DFT results

Within DFT-PBEsol, a neutral vacancy on the N sublattice in Li14P2N6O3 (P-3, no. 147) (25 atoms per supercell, pure elements as reference) is found to have a defect formation energy of 4.30 eV.
A neutral S-on-Se antisite (next to 3 Pb and 3 Sn) in Pb3Sn2S3Se2 (Cm, no. 8) (30 atoms per supercell, pure elements as reference) was studied in DFT-HSE06, where its defect formation energy equals 0.10 eV.